DFT results

formula  space group  system  functional  remark  result
tetragonal Mg5Pd4Sn  P4/mmm  (110) slab, slab thickness = 4.4 Å  DFT-PBEsol  -  DOS near EF (about ±0.2 eV) 0.361 states/eV per atom
orthorhombic HfZrCuSi4  Cmcm  (001) slab, slab thickness = 5.5 Å  HISS  -  DOS near EF (about ±0.2 eV) 0.392 states/eV per atom
orthorhombic Ag2ClF2  Fddd  -  DFT (LDA)  -  DOS near EF (about ±0.2 eV) 0.641 states/eV per atom
rhombohedral Fe2CoNi4  R3m  (11-20) slab, slab thickness = 3.7 Å  DFT (r2SCAN)  -  DOS near EF (about ±0.2 eV) 0.792 states/eV per atom; electron spin polarization in an energy window around EF -58.39 %; maximum site-projected spin moment 3.183 μB
NiSe  -  (110) film, about 9 Å thick, with S for the outermost Se  DFT-PBEsol  -  DOS near EF (about ±0.2 eV) 0.909 states/eV per atom
V3Mn  Fm-3m  (110) surface, 8.2 Å film  DFT (LDA)  -  DOS near EF (about ±0.2 eV) 1.151 states/eV per atom
MgGa2  -  slab model of the (0001) surface, thickness ~10 Å, In replacing the outermost Ga atoms  TASK  doubtful  DOS near EF (about ±0.2 eV) 0.291 states/eV per atom
tetragonal YFeGe  I4/mmm  (100) slab, slab thickness = 6.0 Å  DFT-PBEsol  -  DOS near EF (about ±0.2 eV) 0.974 states/eV per atom; electron spin polarization in an energy window around EF -38.70 %; maximum site-projected spin moment 1.724 μB
cubic IrSn2  Fm-3m  -  r2SCAN-L  -  DOS near EF (about ±0.2 eV) 0.433 states/eV per atom; mean Fermi speed 7.665 10⁵ m/s
cubic RuCoGa2  Fm-3m  (110) slab, slab thickness = 4.1 Å  PBEsol+SOC  -  DOS near EF (about ±0.2 eV) 1.374 states/eV per atom; maximum site-projected spin moment 1.402 μB; maximum absolute m_orb over all atomic sites 0.170 μB
cubic RuCuAl2  Fm-3m  (110) slab, slab thickness = 6.3 Å  BEEF-vdW  -  DOS near EF (about ±0.2 eV) 0.448 states/eV per atom
hexagonal TaCu2  P6/mmm  -  r2SCAN+SOC  -  DOS near EF (about ±0.2 eV) 0.324 states/eV per atom; mean Fermi speed 5.418 10⁵ m/s